First-principles data

| Crystal | Space group | System | Method | Remark | Result |
|---|---|---|---|---|---|
| hydroxylated wz-ZnO(0001) (5.6 μ-OH nm⁻²) | - | N atom (in C6H18N3Zr; bonded to 2 C and Zr) of the adsorbed product of the step O-H* + Zr(NMe2)4 → O-Zr(NMe2)3* + HNMe2, 0.92 nm⁻² coverage | PBEsol ΔSCF on r²SCAN+rVV10 geometries | not checked against measurements; the slab has an unscreened polarization field; the product may have lower forms | N 1s core-level shift relative to N bonded to 2 C and Zr in gas-phase Zr(NMe2)4 -1.76 eV |
| diamond cubic Si | Fd-3m | interstitial N, charge -1, atom: N with 2 Si at 1.64 Å, part of the defect | HSE06 ΔSCF on r²SCAN geometries | such values missed their lab check; one k-point can split like atoms by about 0.3 eV | N 1s core-level binding energy shift relative to substitutional N on the Si site in charge state -1 -2.54 eV |
| clean NiSi(010) (Pnma setting, b the shortest axis) | - | N atom (bonded to N) of intact adsorbed N2, 0.89 nm⁻² coverage | r²SCAN ΔSCF on r²SCAN+rVV10 geometries | not checked against measurements; the thin slab distorts; the surface is metastable, as it has a lower form | N 1s XPS BE shift (ref. N bonded to N in N₂ gas, adsorbate-free surface WF added) -5.58 eV; initial-state component of the N 1s binding-energy shift with respect to N bonded to one other N in the free N₂ molecule (vacuum-referenced by adding the adsorbate-free surface's work function) 0.28 eV; ΔBE_final-state(N 1s) relative to N bonded to N in N₂(g) after adding Φ of the adsorbate-free surface -5.86 eV |
| monoclinic ZrO2 | P21/c | N on O's site next to a vacancy of O, charge +1, on the O site with 3 Zr at 2.05 to 2.16 Å and the O site with 4 Zr at 2.15 to 2.27 Å, atom: N with 4 Zr at 2.08 to 2.30 Å and 1 O at 2.67 Å, part of the defect | PBEsol ΔSCF on r²SCAN geometries | such values missed their lab check | N 1s core-level binding energy shift relative to substitutional N on the O site in charge state -1 0.75 eV |